Crystal & Case & Theory & Remark & Result \\
\hline
amorphous SiO2 with 4.1 OH per nm² & etch step (*O)2Si(OH)2 + HF(g) → (*O)SiF(OH)2 + *OH (HF breaking the Si-O back bond), at a site where one Si atom starts bonded to O at 1.60, O at 1.63, O at 1.64, O at 1.64 Å, 1.45 nm² cell & transition-state theory on ωB97M-V//r2SCAN+rVV10 with a CCSD(T) cluster correction & r2SCAN+rVV10 missed its lab check on barriers; one patch of a glass that a learned potential made; one site of one small amorphous model; the surface is metastable, as it has a lower form & log10 of the pseudo-first-order rate constant in s⁻¹ per free site, from the gas at 1 Torr and 25 °C -7.6; log10 of the pseudo-first-order rate constant in s⁻¹ per free site, from the gas at 1 Torr and 250 °C -3.3; log10 of the pseudo-first-order rate constant in s⁻¹ per free site, from the gas at 1 Torr and 600 °C -0.9; log10 k$_{ads}$→TS (s⁻¹) at 25 °C, adsorbed state as reactant -7.4; log10 k$_{ads}$→TS (s⁻¹) at 250 °C, adsorbed state as reactant 1.0; log10 k$_{ads}$→TS (s⁻¹) at 600 °C, adsorbed state as reactant 5.5 \\
otherwise H-terminated Si$_{0.5}$Ge$_{0.5}$(001)-(2×1) & reaction SiH2Cl2(g) → SiH2Cl* + Cl* (dissociative adsorption) at the two atoms of one dimer (bare Si and bare Si), 2.46 nm² slab cell & transition-state theory on rev-vdW-DF2//r2SCAN+rVV10 & r2SCAN+rVV10 missed its lab check on barriers; one random arrangement of the alloy & lg(r/s⁻¹) per free surface site, gas → TS, 1 Torr, 400 °C 2.5; lg(r/s⁻¹) per free surface site, gas → TS, 1 Torr, 600 °C 2.3; lg(r/s⁻¹) per free surface site, gas → TS, 1 Torr, 800 °C 2.2; lg(r/s⁻¹) per free surface site, gas → TS, 1 Torr, 1000 °C 2.1; log10 k$_{ads}$→TS (k in s⁻¹) at 400 °C 10.6; log10 k$_{ads}$→TS (k in s⁻¹) at 600 °C 10.8 \\
mono-Br-terminated Si(100)-(2×1) (one Br bonded to each dimer atom) & etch step (*Si)2(*SiBr)SiBr + HBr(g) → (*Si)2SiBr2 + *SiHBr (HBr breaking the Si-Si dimer bond), lateral cell area of 1.18 nm² & transition-state theory on ωB97M-V//r2SCAN+rVV10 & r2SCAN+rVV10 missed its lab check on barriers & log10 of the pseudo-first-order rate constant in s⁻¹ per free site, from the gas at 1 Torr and 25 °C -30.9; log10 of the pseudo-first-order rate constant in s⁻¹ per free site, from the gas at 1 Torr and 250 °C -16.6; log10 of the pseudo-first-order rate constant in s⁻¹ per free site, from the gas at 1 Torr and 600 °C -8.8; log10 k$_{ads}$→TS (s⁻¹) at 25 °C, adsorbed state as reactant -25.1; log10 k$_{ads}$→TS (s⁻¹) at 250 °C, adsorbed state as reactant -9.6 \\